First-principles data

crystal & space group & functional & result \\
\hline
C$_{21}$H$_{17}$NO & P2$_1$ & r2SCAN meta-GGA & r²SCAN bandgap excluding SOC 2.97 eV \\
MnSn$_2$SbS$_5$ & Cmc2$_1$ & r²SCAN+rVV10 & net spin moment 0.0 μB per atom \\
PtCu$_2$Al$_6$ & Immm & r2SCAN meta-GGA & spectral reflectance R(λ) at 450 nm 39 %; spectral reflectance R(λ) at 550 nm 45 %; spectral reflectance R(λ) at 633 nm 79 %; spectral reflectance R(λ) at 650 nm 82 % \\
MgBe2As2 & P-3m1 & r2SCAN meta-GGA & compression modulus 82 GPa \\
RhPtGa$_3$ & Immm & r2SCAN meta-GGA & avg. Bader vol. (Rh) 18.1 Å^3; avg. Bader vol. (Pt) 21.2 Å^3; avg. Bader vol. (Ga) 13.0 Å^3 \\
SrCuZn$_2$Ga & Imm2 & r2SCAN meta-GGA & abs(C$_Q$) for Cu 8.30 MHz; highest nuclear quadrupole resonance frequency of copper 4.15 MHz; main component V$_{zz}$ of the EFG tensor at Ga 2.91 ×10²¹ V/m²; asymmetry parameter of the electric field gradient at Ga 0.93; abs(C$_Q$) for Ga 12.0 MHz; highest nuclear quadrupole resonance frequency of gallium 6.82 MHz \\
Ti$_2$Pd$_2$GaAl & P$\bar{6}$m2 & r2SCAN meta-GGA & DOS at E$_F$ 0.51 per eV per atom \\
Sr$_2$Ag$_3$InSb$_4$ & P$\bar{4}$m2 & r²SCAN+rVV10 & real permittivity ε′ at 633 nm 10; imaginary permittivity ε″ at 633 nm 12 \\